Simulation summary

compound; symmetry; system; functional; theoretical band gap [eV]; experimental value
KPbBr3; R-3c; -; GW (G₀W₀@PBE); 3.6; -
Cd5BeS3Se3; P3m1; -; PBE0; 2.4; -
PbCdF4; P4/mmm; -; PBEsol+D3(BJ); 2.8; -
ordered HgSe0.125Te0.875; Pmm2; -1.2% isotropic strain within the (001) plane; DFT-r2SCAN; 0.0; -
Mg2LaAs2; P-3m1; +4.5% biaxial strain in (0001), no Poisson relaxation; LDA (VWN); 0.0; -
ordered ScHf0.5Zr1.5Zn3; I4mm; +2% biaxial strain in (001), no Poisson relaxation; DFT-HSE06; 0.0; -
α-PbO2; -; external pressure of 8 GPa; r2SCAN0; 1.4; PbO2 (β, P42/mnm) at ambient pressure: optical gap 1.7 eV
AlB4NP4; R3m; external pressure of 10 GPa; DFT-PBEsol; 0.0; -